DFT results

Within ωB97X-D3(BJ), gaseous SnMe(OH)3⁺ (doublet, cation of: trihydroxo(methyl)tin) is found to have a charge on the Sn atom from Hirshfeld population analysis (HPA) of 0.94 e, a Hirshfeld charge of the methyl ligand of 0.33 e, a partial charge per OH ligand by Hirshfeld partitioning of -0.09 e, an unpaired spin population on tin from Hirshfeld analysis of 0.12, a Hirshfeld spin population on CH₃ of 0.66 and a Hirshfeld spin population per hydroxo ligand of 0.07. Within binary-encounter-Bethe (BEB) theory on Hartree-Fock orbitals with an ωB97M-V threshold, gaseous GaCl2(OSiH3) (name: dichloro(siloxo)gallium) (remark: not checked against measurements) is found to have a maximum of the total ionization cross section σ$_{ion}$(E) for electron collisions of 13.6 Å² and an E(σ$_{max}$) for electron-impact ionization of 75 eV. Within B2GP-PLYP-D3(BJ)//ωB97X-D3(BJ), the gas-phase dissociative electron attachment e⁻ + GeMe3(O2CH) → GeMe3 + O2CH⁻ (remark: not checked against measurements) is found to have a thermochemical threshold E$_{th}$(0 K) of 1.14 eV. Within r²SCAN+rVV10, an In atom (bonded to 3 C, and to Si of the surface) of intact adsorbed InMe3 on clean Si(100)-p(2×2) surface with asymmetric dimers (coverage 0.85 per nm²) (remark: at best metastable, as a reacted form is lower) is found to have a distance from In to its nearest bonded C neighbour of 2.18 angstrom, a largest bond length d(In–C) of 2.21 angstrom, an adsorbate–surface In–Si bond length of 2.83 angstrom and a perpendicular height above the outermost heavy atom of the adsorbate-free substrate of 2.3 angstrom. substitutional Mg on the W site in freestanding 2H-WSe$_{2}$ monolayer was studied in dielectric-dependent range-separated hybrid r²SCAN, where its most positive stable charge state equals 1 e and its lower end of the range of stable charges equals -2 e. a substrate-free HfO$_{2}$ film 5 cation layers thick, cut parallel to the (101) plane of the tetragonal P42/nmc crystal (indexed on a 3.6 × 3.6 × 5.2 Å cell, with 2 H2O taken up on each face per 45 Å² cell) was studied in r²SCAN+rVV10 (remark: not checked against measurements), where its total energy of the corresponding bulk phase relative to the bulk m-phase (P21/c) equals 127.8 meV per cation. charge-compensated La/Ga co-doped polar orthorhombic ZrO$_{2}$ (Pca2_1) with La on 3.12% and Ga on 3.12% of cation sites and vacancies on 1.56% of O sites (stress-free, one quasi-random Zr30LaGaO63 cell, uniform polarization reversal with oxygen crossing the cation planes, through Pbcm) was studied in r2SCAN (remark: the same calculation in r2SCAN+rVV10 missed its lab check; real films switch at far lower fields), where its intrinsic switching field from the maximum slope of the energy path, forward equals 14.5 MV/cm and its backward intrinsic coercive field (maximum-slope estimate from the switching path) equals 13.9 MV/cm. Within r2SCAN, an unsupported Ø 0.8 nm nanowire with [100] axial orientation, made of WSi$_{2}$ in I4/mmm (12 atoms per repeat, as W4Si8) is found to have a Fermi-level DOS per atom of 0.520 states/(eV atom). the V_O-2H complex in a-Ga$_{2}$O$_{3}$ was studied in HSE06 (relaxed in HSE06) (remark: a learned potential made the glass; not checked against measurements), where its site-to-site standard deviation of the H incorporation energy into the vacancy from H$_{2}$ gas, per H, q = 0 (empty) and q = 0 (filled), E$_{F}$ at the CBM equals 0.07 eV and its site-to-site standard deviation of the H incorporation energy into the vacancy from H$_{2}$ gas, per H, q = +2 (empty) and q = 0 (filled), E$_{F}$ at the CBM equals 0.40 eV. Within r²SCAN+rVV10, the reaction O-H* + SiMe3(NMe2) → O-SiMe3* + HNMe2 (first ligand exchange) on hydroxylated anatase TiO$_{2}$(001) with 4.7 terminal OH/nm² (1.28 nm² cell) is found to have a zero-point correction to ΔE$_{rxn}$, from the separated reactants to the separated products of 0.05 eV. one Ti atom on free-standing monolayer 1H-MoS2 with two S vacancies, one in each face and as close as they can be, at 6% biaxial tension was studied in RPBE on r²SCAN+rVV10 geometries (remark: the same calculation in r2SCAN+rVV10 missed its lab check; the saddle is unconfirmed), where its energy at the top of the pass-through barrier, relative to the atom far from the sheet equals -3.81 eV and its energy at the top of the pass-through path measured from the adatom state on the pristine monolayer equals -1.13 eV. The reaction O-SiH(NMe2)2* → O-SiH(NMeCH2)* + HNMe2 (hydrogen transfer between ligands; following O-H* + SiH(NMe2)3 → O-SiH(NMe2)2* + HNMe2; the grafted Si is bonded to one O of the surface) on SiO$_{2}$(101) surface (α-cristobalite) bearing 4.9 OH/nm² as single silanols (1.63 nm² cell) was studied in ωB97M-V//r²SCAN+rVV10 with a CCSD(T) cluster correction (remark: not checked against measurements; other bonds change too), where its E$_{rxn}$ to fully separated products equals 2.69 eV, its E$_{rxn}$, adsorbed final state, no desorption equals 1.49 eV and its product desorption energy equals 1.21 eV. The reaction N-H* + HBpin → N-B(pin)* + H2 (HBpin = pinacolborane) on a-Si$_{3}$N$_{4}$ surface bearing 4.3 NH$_{2}$ groups and 4.3 NH groups per nm² (1.16 nm² cell, gas at 10 Pa) was studied in transition-state theory on rev-vdW-DF2//r²SCAN+rVV10 (remark: not checked against measurements; its edge-sharing tetrahedra may be unusually reactive; one patch of a glass that a learned potential made; the slab has a lower form), where its log10(k$_{des}$/s⁻¹) of the gaseous product at 250 °C equals 12.5. Within ωB97M-V/SMD//B3LYP-D4 with 12 explicit outer waters, [Al(C$_{4}$H$_{5}$O$_{6}$)(H$_{2}$O)$_{4}$]2+ in water (octahedral, singlet, ligand bound by 1 alcohol OH and 1 carboxyl O, protonated at alcohol O, carboxyl O and coordinated alcohol O; ligand, in any protonation state: L-tartrate) is found to have a total charge on the outer waters from IAO population analysis of 0.88 e. gaseous Zr(OMe)⁻ (triplet, anion of: methoxozirconium) was studied in PBE0-D3(BJ)//ωB97X-D3(BJ) (remark: the singlet is spin-contaminated, so the true gap is probably about twice this), where its electronic energy difference (singlet minus triplet) equals 0.26 eV. A surface O atom (bonded to Zn, and to W of the adsorbate; 0.3 Å below the adsorbate-free surface's top heavy atom) beside intact adsorbed WF6 on a-InGaZnO$_{4}$ (6.9 OH/nm²) (coverage 0.86 per nm²) was studied in r²SCAN on r²SCAN+rVV10 geometries (remark: one small patch, and a learned potential made the glass; the surface is metastable, as it has a lower form; a bond of the surface opens), where its ground-state partial charge on O from Bader analysis equals -1.06 e and its Bader charge of O with the core hole (hole charge included) equals -0.69 e.